DFT results

r2SCAN predicts that BaCuScTe3 (space group Cmcm) has a dE_g/dT at room temperature of 0.13 meV/K, a zero-point renormalization of the band gap of -26 meV, a ΔE_g at room temperature relative to the static-lattice gap of 15 meV, an E_g(300 K) − E_g(0 K) of 41 meV and a Tr(ε_∞)/3 of 9.60.
r²SCAN+rVV10 predicts that MnGeSe3 (space group P21/m) (T = 300 K) has a median heat-carrier MFP of 19 nm, a median group velocity v_g of the heat carriers of 2.0 km/s and a median relaxation time of heat-carrying phonons of 7.8 ps.
r²SCAN+rVV10 predicts that K3BiSe3 (space group P213) has a F_vib(50 K) of 18 meV atom⁻¹, a F_vib(100 K) of 11 meV atom⁻¹, a F_vib(200 K) of -18 meV atom⁻¹, a F_vib(298 K) of -59 meV atom⁻¹, a F_vib(600 K) of -229 meV atom⁻¹ and a F_vib(1000 K) of -515 meV atom⁻¹.
r2SCAN predicts that Ba2LaBiO6 (space group R-3) has a total (electronic + ionic) dielectric constant of 26.5.
r²SCAN+rVV10 predicts that AgAlSnSe4 (space group I-4) has a heat of formation of -0.58 eV per atom.
HSE06 with spin–orbit coupling gives holes in L12 Pt3Pb (space group Pm-3m) a Seebeck coefficient α for a doping density of 1e+18/cm³ at 900 K of 15 μV/K, a Seebeck coefficient α for a doping density of 1e+19/cm³ at 900 K of 16 μV/K, a Seebeck coefficient α for a doping density of 1e+20/cm³ at 900 K of 22 μV/K and a Seebeck coefficient α for a doping density of 1e+21/cm³ at 900 K of 69 μV/K.
r2SCAN gives calcium dioxide (space group C2/c) a Fröhlich α (electrons) of 4.03, a polaron binding energy for electrons of 250 meV, a hole Fröhlich coupling constant of 3.74, a stabilisation energy of the hole polaron of 228 meV, a hole-polaron mass m_pol of 4.1 m_0 and an effective longitudinal optical phonon frequency of 58 meV.
r2SCAN gives AgRhTeO6 (space group P-31c) a closest Te–O contact distance of 1.95 angstrom, a closest Rh–O contact distance of 1.97 angstrom and a closest Ag–O contact distance of 2.32 angstrom.
r2SCAN gives Ti3N (space group R-3c) a plasma frequency of 2.8 eV, an rms Fermi velocity of 0.23 ×10⁶ m/s, a logarithmic average phonon frequency ω_log of 27 meV, a ħω̄_2 of 33 meV, an EPC constant λ × second moment of the phonon energy ⟨ω²⟩ of 630 meV² and an energy below which phonons contribute 50% of the EPC constant λ of 26 meV.
r²SCAN+rVV10 and r²SCAN predicts that C12H12F4O8Zn (space group P-1) has a position of the strongest infrared absorption band of 2994 cm^-1, a maximum IR mode intensity of 5187 km/mol, a combined IR intensity of all vibrational modes of 18793 km/mol and a highest longitudinal-optic (LO) polar mode frequency of 3194 cm^-1.
r2SCAN predicts that Ca4AsPO (space group I4mm) has an rms atomic displacement of calcium per Cartesian direction at 0 K of 0.054 angstrom, an rms atomic displacement of arsenic per Cartesian direction at 0 K of 0.044 angstrom, an rms atomic displacement of phosphorus per Cartesian direction at 0 K of 0.055 angstrom and an rms atomic displacement of oxygen per Cartesian direction at 0 K of 0.063 angstrom.
r2SCAN gives SrMgP2O7 (space group P21/c) a closest P–O contact distance of 1.51 angstrom, a closest Mg–O contact distance of 1.98 angstrom and a closest Sr–O contact distance of 2.52 angstrom.
r²SCAN+rVV10 predicts that 2H-molybdenum(IV) telluride has a Δa/a_0 in percent at a ΔV/V_0 of 1% of 0.16 and a Δc/c (%) per 1% ΔV/V of 0.68.
r2SCAN gives ordered Mg0.25Cd0.25Zn0.5Te (space group I-42m) a square root of the 1D mean-square displacement of Mg at 0 K of 6.2 pm, a square root of the 1D mean-square displacement of Mg at room temperature of 13.0 pm, a square root of the 1D mean-square displacement of Zn at 0 K of 5.1 pm, a square root of the 1D mean-square displacement of Zn at room temperature of 13.1 pm, a square root of the 1D mean-square displacement of Cd at 0 K of 4.7 pm and a square root of the 1D mean-square displacement of Cd at room temperature of 13.8 pm.
r2SCAN predicts that M'-gadolinium orthotantalate has a magnitude of the Gd spin magnetic moment with spin-orbit coupling of 6.84 μB.
HSE06 with spin–orbit coupling gives n-type carriers in rubidium tetrafluoroaurate(III) (space group I4/mcm) a Seebeck coefficient α for a doping density of 1e+18/cm³ at 900 K of -807 μV/K, a Seebeck coefficient α for a doping density of 1e+19/cm³ at 900 K of -609 μV/K, a Seebeck coefficient α for a doping density of 1e+20/cm³ at 900 K of -410 μV/K and a Seebeck coefficient α for a doping density of 1e+21/cm³ at 900 K of -209 μV/K.
r2SCAN predicts that HfSnO4 (space group I41md) (T = 600 K) has a phonon thermal conductivity (κ_ph) of 9.2 W m-1 K-1, an isotopically pure lattice thermal conductivity of 9.3 W m-1 K-1, a lattice thermal conductivity including grain-boundary scattering (100 nm grains) of 6.4 W m-1 K-1, a lattice thermal diffusivity of 3.0 mm²/s, a C_V/V of 3.10 MJ/(m³ K) and an anharmonic phonon line width in % of frequency (heat-capacity-weighted average) of 2.8.
r²SCAN+rVV10 gives RbSnSe2S (space group P-1) (T = 300 K) a lattice thermal conductivity (κ_l) along [100] of 1.0 W m-1 K-1, a lattice thermal conductivity κ_l in the b direction of 0.42 W m-1 K-1 and a phonon thermal conductivity parallel to c of 0.72 W m-1 K-1.
r2SCAN gives Ba9Ge4O (space group I4/m) a high-frequency dielectric constant of 18.0, a lattice contribution to the permittivity ε_latt of 22.8, a n of 4.24, a birefringence of 0.177, a below-bandgap Fresnel reflectance of 0.383 and an electronic part of the polarisability (α_el) of 103 Å³ per formula unit.
r²SCAN+rVV10 gives diindium sulfide (space group P31m) a heat of formation of -0.39 eV per atom.
r2SCAN predicts that CsMoO2F3 (space group Imma) (remark: has imaginary modes) has a minimum phonon frequency (negative if imaginary) of -40 cm^-1, a phonon cutoff frequency of 1019 cm^-1 and a highest long-wavelength LO phonon frequency ω_LO of 1018 cm^-1.
r2SCAN predicts that ordered TiGe0.25Si1.75 (space group I212121) has an rms atomic displacement of titanium per Cartesian direction at 0 K of 0.038 angstrom, an rms atomic displacement of germanium per Cartesian direction at 0 K of 0.038 angstrom and an rms atomic displacement of silicon per Cartesian direction at 0 K of 0.049 angstrom.
r2SCAN predicts that M′-type neodymium orthotantalate (T = 600 K) has a cubic force at classical thermal amplitudes (% of harmonic) of 20, a 100 × τ_4ph⁻¹/τ_total⁻¹ for heat-carrying modes of 8 and a tunnelling contribution as a percentage of thermal conductivity of 12.
r²SCAN+U gives SrMn(BO3)2 (space group R-3) a phonon cutoff frequency of 1353 cm^-1, a highest long-wavelength LO phonon frequency ω_LO of 1334 cm^-1, a centroid of the phonon DOS of 531 cm^-1, a Debye temperature from the mean lattice vibrational frequency of 1018 K, a largest phonon band gap of 222 cm^-1 and an E_ZPE of 98.7 meV atom⁻¹.
r2SCAN gives hexagonal yttrium trihydroxide (remark: without LO-TO splitting) a maximum zone-center phonon frequency (no LO-TO splitting) of 3799 cm^-1.
r2SCAN predicts that YRu2 (space group P63/mmc) (remark: In frozen waves, with the same functional and other k-points, the mode nearest to the one at 4i cm⁻¹ lies at 15, so that frequency is doubtful) has a Δa/a_0 in percent at a ΔV/V_0 of 1% of 0.29 and a Δc/c (%) per 1% ΔV/V of 0.42.
r2SCAN gives dicobalt germanide (space group Pnma) (remark: without LO-TO splitting) a maximum zone-center phonon frequency (no LO-TO splitting) of 317 cm^-1.
HSE06 gives n-type carriers in SmBi2O4Cl (space group P4/mmm) a Seebeck coefficient α for a doping density of 1e+18/cm³ at room temperature of -341 μV/K, a Seebeck coefficient α for a doping density of 1e+19/cm³ at room temperature of -158 μV/K and a Seebeck coefficient α for a doping density of 1e+20/cm³ at room temperature of -44 μV/K.
r2SCAN gives ScAl(BO3)2 (space group R-3) a high-frequency dielectric constant of 3.37, a lattice contribution to the permittivity ε_latt of 7.52, a n of 1.84, a birefringence of 0.076, a below-bandgap Fresnel reflectance of 0.087 and an electronic part of the polarisability (α_el) of 9.41 Å³ per formula unit.
r²SCAN with spin–orbit coupling predicts that holes in AgHg2InS4 (space group Cm) (remark: The undoped crystal's own electrons and holes change the coefficient by 10 μV/K or more up to 10¹⁹ per cm³ at 300 K, up to 10²⁰ at 600 K and up to 10²⁰ at 900 K, and the second set's often at heavier doping and lower temperature too. Those values, of which some even have their sign reversed, hang on the gap, and on giving electrons and holes the same relaxation time. r2SCAN usually makes a gap too narrow. HSE06 gives these bands a gap of 0.68 eV) has a Seebeck coefficient α for a doping density of 1e+18/cm³ at room temperature of -13 μV/K, a Seebeck coefficient α for a doping density of 1e+19/cm³ at room temperature of 264 μV/K, a Seebeck coefficient α for a doping density of 1e+20/cm³ at room temperature of 142 μV/K and a Seebeck coefficient α for a doping density of 1e+21/cm³ at room temperature of 44 μV/K.
r²SCAN+rVV10 predicts that LaGaTe2 (space group P21/m) has a closest Ga–Te contact distance of 2.70 angstrom and a closest La–Ga contact distance of 3.27 angstrom.
r²SCAN+rVV10 predicts that SrMg2Bi2 (space group P-3m1) (remark: without LO-TO splitting) has a maximum zone-center phonon frequency (no LO-TO splitting) of 235 cm^-1.